Computed values

compound & case & theory & result \\
\hline
gas-phase reaction SiBr$_4$ + H$_2$O$_2$ → SiBr$_3$OOH + HBr & - & ωB97X-D3(BJ) & newly formed Si–O bond distance in product 1 1.66 Å; Si-O Mayer BO (bond formed, product 1) 1.27; q_Si (Hirshfeld, product 1) 0.32 e; H–Br internuclear separation for the new bond in the second-listed product 1.42 Å; H-Br Mayer BO (bond formed, product 2) 0.99 \\
the first transition state in the aqueous cleavage of the Si-O bond of Si(OH)3-OSi(OSiH3)3 (a cluster model of SiO2) by HF2⁻ & 3 further explicit waters, etchant at 1 mol/L, associative path; at this point: Si-F forms and H transfer & B3LYP-D4/C-PCM & Si-O bond distance (bond to the leaving group) 1.649 Å; magnitude of the imaginary vibrational frequency 161 cm-1; silicon–fluorine separation along the forming bond 2.272 Å; ∠(incoming group···central atom–leaving group) 79 deg \\
second transition state in the aqueous cleavage of the Si-O bond of Si(CH3)3-OH (a cluster model of a low-k organosilicate) by OH⁻ & 3 further explicit waters, etchant at 1 mol/L, associative path; at this point: Si-O breaks & B3LYP-D4/C-PCM & Si-O bond distance (bond to the leaving group) 2.319 Å; magnitude of the imaginary vibrational frequency 113 cm-1 \\
fourth transition state in the aqueous cleavage of the Si-O bond of Si(OSi(OH)3)F2-OSi(OH)3 (a cluster model of SiO2) by HF2⁻ & 3 further explicit waters, etchant at 1 mol/L, associative path; at this point: Si-O breaks & B3LYP-D4/C-PCM & Si-O bond distance (bond to the leaving group) 2.948 Å; magnitude of the imaginary vibrational frequency 58 cm-1 \\
third transition state in the aqueous cleavage of the Si-O bond of Si(NH2)3-OSiH3 (a cluster model of silicon oxynitride) by H2PO4⁻ & 3 further explicit waters, etchant at 1 mol/L, associative path; at this point: H transfer & B3LYP-D4/C-PCM & Si-O bond distance (bond to the leaving group) 1.638 Å; magnitude of the imaginary vibrational frequency 574 cm-1 \\